* silicon carbide (F-43m, No. 216), coherent twin interface on the (111) plane, rotational twin, ε_xx = ε_yy = +2% (x, y in the twin plane): HSE06 on r2SCAN geometries step in an electron's potential energy across the fault (going towards the cation face) 0.148 eV
* cadmium sulphide (P63mc, No. 186), I1-type BSF on (0001), ε_∥ = −2% (biaxial, in-plane, tension positive): PBEsol on r2SCAN geometries step in an electron's potential energy across the fault (going towards the cation face) -0.021 eV
* AlN (P63mc), I2 stacking fault on (0001), under 3% tensile strain along the plane's normal, counting the work against that constant stress: HSE06 on r2SCAN geometries step in an electron's potential energy across the fault (going towards the cation face) -0.414 eV
* boron phosphide (F-43m, No. 216), extrinsic SF on (111): HSE06 on r2SCAN geometries step in an electron's potential energy across the fault (going towards the cation face) -0.098 eV